Simulation summary

| Formula | Space group | Case | Functional | Remark | Result |
|---|---|---|---|---|---|
| tungsten diarsenide | C2/m, no. 12 | under biaxial strain of +2.4% in the (100) plane | TM | - | density of states within about 0.2 eV of the Fermi energy 0.372 states/eV per atom |
| DyCu3B2 | P6/mmm, no. 191 | - | DFT-HSE06 | doubtful | density of states within about 0.2 eV of the Fermi energy 0.634 states/eV per atom |
| LaPtPb2Si | I4mm | - | HISS | - | density of states within about 0.2 eV of the Fermi energy 0.228 states/eV per atom |
| PtWS4 | R-3m, no. 166 | - | r2SCAN+rVV10 | - | density of states within about 0.2 eV of the Fermi energy 0.191 states/eV per atom |
| Zr3NiGe2Si2 | Pmm2, no. 25 | - | optB88-vdW | - | density of states within about 0.2 eV of the Fermi energy 0.393 states/eV per atom |
| FePtCu2 | I-4m2, no. 119 | - | DFT-PBEsol | - | density of states within about 0.2 eV of the Fermi energy 0.769 states/eV per atom; ⟨vF⟩ 2.885 10⁵ m/s; spin polarisation of the electronic states near the Fermi level -62.20 %; largest on-site spin moment 2.894 μB; E_MCA (positive: easy axis, negative: easy plane) 0.153 meV per atom; uniaxial magnetocrystalline anisotropy constant Ku (positive for easy axis) 1.973 MJ/m³ |
| Ru3NiSi4 | R3, no. 146 | in the unit cell of Fe3NiSi4 | rMS-RPBEl | - | density of states within about 0.2 eV of the Fermi energy 0.568 states/eV per atom |
| FeCoPd6 | P4/mmm, no. 123 | (001) plane strained biaxially by -2.25%, remaining dimensions unchanged | rVV10 | - | density of states within about 0.2 eV of the Fermi energy 1.185 states/eV per atom; spin polarisation of the electronic states near the Fermi level -60.77 %; largest on-site spin moment 3.241 μB; E_MCA (positive: easy axis, negative: easy plane) 0.024 meV per atom; uniaxial magnetocrystalline anisotropy constant Ku (positive for easy axis) 0.273 MJ/m³; orbital moment of the most magnetic element 0.078 μB |
| Mg4IrAuIn2 | P-6m2, no. 187 | - | optB88-vdW | - | density of states within about 0.2 eV of the Fermi energy 0.378 states/eV per atom |
| Mg2CoAl | P63/mmc, no. 194 | - | TPSS | - | density of states within about 0.2 eV of the Fermi energy 0.761 states/eV per atom |
| Ta2Pt | I4/mmm, no. 139 | - | MS0 | - | density of states within about 0.2 eV of the Fermi energy 0.924 states/eV per atom; ⟨vF⟩ 4.189 10⁵ m/s |
| Lu2ZnNi2 | Immm, no. 71 | -4.5% [100] uniaxial strain, lateral dimensions fixed | DFT-PBEsol | - | density of states within about 0.2 eV of the Fermi energy 0.662 states/eV per atom; strain energy per atom 20.39 meV per atom; uniaxial stress (tension positive) -8.813 GPa |
| RuSn2 | I4/mcm, no. 140 | -2.4% [100] uniaxial strain, lateral dimensions fixed | DFT-PBEsol | - | density of states within about 0.2 eV of the Fermi energy 0.597 states/eV per atom; strain energy per atom 8.523 meV per atom; uniaxial stress (tension positive) -5.973 GPa |
| AuAl8 | I4/mmm, no. 139 | - | AM05 | - | density of states within about 0.2 eV of the Fermi energy 0.333 states/eV per atom |
| Pt7Al | Fm-3m | at 4 GPa | r2SCAN+SOC | doubtful | density of states within about 0.2 eV of the Fermi energy 0.924 states/eV per atom |
| Zr2PdCu | P4/mmm, no. 123 | +2% axial strain in the [110] direction | DFT-PBEsol | - | density of states within about 0.2 eV of the Fermi energy 1.040 states/eV per atom; ⟨vF⟩ 3.587 10⁵ m/s; strain energy per atom 1.905 meV per atom; uniaxial stress (tension positive) 1.816 GPa |